We ran a mean-field microkinetic model on rev-vdW-DF2 (worse than guessing on published processes) on thermal ALD of Ru on Ru(0001) from RuO4, then SiH(CH3)3 (doses: 10 Pa for 2 s then 100 Pa for 10 s, with 5 s purges) (remark: this model missed its lab check; no growth of Ru, with solid C favoured; that may be false, as this functional puts deposition too far uphill) and found that its net Ru gain per ALD cycle at a substrate temperature of 100 °C is 0.00 atoms/nm² and its net Ru gain per ALD cycle at a substrate temperature of 200 °C is 0.00 atoms/nm².